Simulation summary

Rh(acac)(CO)* → Rh(CO)* + acac* on Rh(211), acac: acetylacetonate | r2SCAN+rVV10//rev-vdW-DF2 (remark: this method puts whole depositions too far uphill; the slab's lower magnetic state isn't used) | reaction energy (each species adsorbed separately) -0.19 eV
clean TiN(100) surface, reaction [C2H5O]* + HfCl4 → Cl* + [C2H5O]HfCl3 at a full inhibitor layer of ethanol (bound by EtOH → C2H5O* + ½ H2; 6.7 per nm²), 1.78 nm² cell | rev-vdW-DF2//r2SCAN+rVV10 (remark: not checked against measurements) | reaction energy (from the separated reactants to the separated products) 0.17 eV